First-principles data

Within BEEF-vdW, MoWS2Se2 (P-6m2) is found to have a Hill shear modulus of 24.27 GPa, a VRH Young's modulus of 59.46 GPa, a C11 of 184.0 GPa, a C12 of 40.95 GPa and a C13 of 4.14 GPa.
Cd3Zn2S3Se2 (R3m) was studied in LDA, where its average volume per atom equals 23.4 Å³/atom.
Within r2SCAN, In4AlAsP4 (R3m) is found to have an average volume per atom of 25.2 Å³/atom.
layered hexagonal MoMgN2 (-2% uniaxial strain along [0001]) was studied in r2SCAN (remark: without LO-TO splitting), where its highest optical phonon frequency at Γ equals 812 cm^-1.
ZnAu2SiTe4 (I-4) was studied in PBEsol, where its average volume per atom equals 28.6 Å³/atom.
Within r2SCAN, MgZn2STeSe (C2) is found to have a direction-averaged hole mass m_h (harmonic mean) of 0.409 m_e.
Within HSE06, In3AlGa2P5Bi (Cm) is found to have an electron effective mass of 0.09 m_e.
Within PBEsol+SOC, SnSiGe2 (P3m1) (at 4.5 GPa) is found to have a mean density of states in a window of roughly ±0.2 eV centred on E_F of 0.121 states/eV per atom.
Within MACE-MPA-0 (machine-learned potential), In3Sc2YS6 (C2/m) is found to have an average volume per atom of 24.1 Å³/atom.
Within HSE06, CdMg3 (Fm-3m) (on the lattice of Mg3Nd) is found to have a mean density of states in a window of roughly ±0.2 eV centred on E_F of 0.445 states/eV per atom and a ⟨v_F⟩ of 13.92 10⁵ m/s.
Within MACE-MPA-0 (machine-learned potential), NiRhLaP2 (I-4m2) (remark: without LO-TO splitting) is found to have a highest optical phonon frequency at Γ of 276 cm^-1.
Within PBEsol, Nb2TaN3 (P4/mmm) is found to have a mean density of states in a window of roughly ±0.2 eV centred on E_F of 0.778 states/eV per atom.